Simulation summary

Formula & Case & Method & ⁶⁹Ga quadrupolar coupling constant C_Q [MHz] & η_Q & Spin density integrated over the atom's Voronoi cell [electrons] & Integrated p spin density inside the atomic PAW sphere [electrons] \\
\hline
GaN & interstitial titanium, charge +3, spin 1/2, about Cs symmetry, nucleus: Ga with 4 N at 1.93 to 2.05 Å, 4.2 Å from the atom with the most spin, mean of 2 alike & HSE06 & 27.0 & 0.13 & 0.000 & -0.001 \\